Simulation summary

| crystal | space group | case | theory | remark | surface energy γ [J/m^2] | experiment |
|---|---|---|---|---|---|---|
| Al | Fm-3m | (110) surface, 9.9 Å film | DFT-r2SCAN | doubtful: it includes the strain energy of another functional's geometry | 1.1 | Al (fcc, Fm-3m): mean surface energy 1.1 J/m² |
| BaCdAsF | P4/nmm | (100) surface, 6.6 Å film | rSCAN | doubtful: it includes the strain energy of another functional's geometry | 0.7 | - |
| MgS₂SeZn₂(112̄0) surface | P3m1, #156 | film thickness 5.9 Å | PW91 | doubtful: it includes the strain energy of another functional's geometry | 0.5 | - |
| Zr | Fm-3m | (111) surface, 12.9 Å film | DFT-PBEsol | - | 1.7 | Zr (α (hcp), P63/mmc): mean surface energy 1.9 J/m² |